Computed values

r2SCAN gives Al substituting for Co in CoPdCuSn in P3m1 (1 in 9) a length of lattice vector a of 3.924 Å, a cell length c of 4.888 Å, a ⟨d_NN⟩ (dopant site, 8-fold coordination) of 2.606 Å and a relative change in volume per atom of 0.973 %.
r2SCAN predicts that Zr4P3O in Cmmm has a length of lattice vector a of 7.262 Å, a lattice parameter b of 10.26 Å, a cell length c of 3.640 Å, a ρ of 5.805 g/cm³, a mean NN distance of 2.499 Å and an average distance between Zr and its 6 nearest neighbours of 2.571 Å.